We ran r2SCAN meta-GGA on BaGe2Ir2La (P4mm, No. 99) and found that its ΔHf is -0.73 eV atom⁻¹.